Crystal & Symmetry & System & Functional & Remark & Surface energy per unit area [J/m²] \\
\hline
BaSrCu2Si2 & P-3m1 & (11-20) surface, 8.2 Å film & r²SCAN+SOC & doubtful: it includes the strain energy of another functional's geometry & 0.92 \\
double perovskite LiLa$_{2}$ReO$_{6}$ (0 1 0) surface & - & slab thickness = 8.5 Å & HSE & - & 1.09 \\
Pd$_{3}$CuZn intermetallic & #63 & (0 0 1)-oriented surface, slab thickness = 6.1 Å & MACE-MPA-0 (machine-learned potential) & - & 1.34 \\
MnFe$_{7}$ intermetallic & #65 & (0 1 0)-oriented surface, slab thickness = 9.8 Å & SevenNet-l3i5 (machine-learned potential) & - & 1.83 \\
barium palladium oxide BaPdO$_{3}$ & #186 & (11$\bar{2}$0)-oriented surface, slab thickness = 5.7 Å & r²SCAN+rVV10 & - & 0.95 \\
In5As2Sb3 & R-3m & (11-20) surface, 8.2 Å film & r²SCAN & doubtful: it includes the strain energy of another functional's geometry & 0.42 \\
cadmium mercury sulfide CdHgS$_{2}$ & #26 & (0 1 0)-oriented surface, slab thickness = 7.2 Å & r²SCAN & - & 0.22 \\
CaYAuSn & F-43m & (110) surface, 5.2 Å film & PET-MAD-S 1.6 (machine-learned potential) & - & 0.75 \\
Ir$_{5}$CoAl$_{4}$ intermetallic & #123 & (1 1 0)-oriented surface, slab thickness = 8.4 Å & PET-OMat-S (machine-learned potential) & - & 1.94 \\
V6Au & R-3 & (10-10) surface, 12.9 Å film & PET-OMAD-S (machine-learned potential) & - & 2.28 \\
TaNiGe & Pnma & (001) surface, 14.2 Å film & GGA-PBEsol & - & 2.73 \\
W3RuIr2 & P4/mmm & (101) surface, 5.4 Å film & PET-OMat-S (machine-learned potential) & - & 2.83 \\
rhodium niobium oxide RhNbO$_{4}$ & #13 & (0 0 1)-oriented surface, slab thickness = 5.1 Å & HSE & - & 1.31 \\
SrGa$_{5}$ intermetallic & #191 & (11$\bar{2}$0)-oriented surface, slab thickness = 11.4 Å & r²SCAN & - & 0.66 \\
Ir$_{3}$Ni intermetallic & #123 & (1 1 0)-oriented surface, slab thickness = 3.8 Å & HSE & doubtful: it includes the strain energy of another functional's geometry & 3.19 \\
NiSi & Pmmn & (001) surface, 9.4 Å film & GGA-PBEsol & - & 2.13 \\
HfPdAu$_{2}$ intermetallic & #59 & (0 0 1)-oriented surface, slab thickness = 15.0 Å & LDA & doubtful: it includes the strain energy of another functional's geometry & 1.83 \\
Mg$_{4}$Cu$_{5}$Zn intermetallic & #123 & (1 1 0)-oriented surface, slab thickness = 4.4 Å & HSE & doubtful: it includes the strain energy of another functional's geometry & 0.95 \\
Ta$_{5}$Fe intermetallic & #123 & (1 0 1)-oriented surface, slab thickness = 6.0 Å & PET-OMat-S (machine-learned potential) & - & 2.55 \\
Y$_{3}$PtPd$_{2}$Sn$_{3}$ intermetallic & #189 & (10$\bar{1}$0)-oriented surface, slab thickness = 12.9 Å & HSEsol & doubtful: it includes the strain energy of another functional's geometry & 1.47 \\
Ti$_{5}$Co$_{7}$ intermetallic & #164 & (10$\bar{1}$0)-oriented surface, slab thickness = 4.1 Å & MACE-MPA-0 (machine-learned potential) & - & 2.26 \\
calcium nickel carbide Ca$_{2}$NiC$_{2}$ & #164 & (0 1 0)-oriented surface, slab thickness = 4.4 Å & PET-OMat-S (machine-learned potential) & doubtful & 0.38 \\
MnIr$_{3}$Al$_{2}$ intermetallic & #164 & (10$\bar{1}$0)-oriented surface, slab thickness = 7.3 Å & MACE-MPA-0 (machine-learned potential) & - & 2.31 \\
WNi$_{3}$ intermetallic & #194 & (0001)-oriented surface, slab thickness = 6.3 Å & TM & doubtful: it includes the strain energy of another functional's geometry & 2.84 \\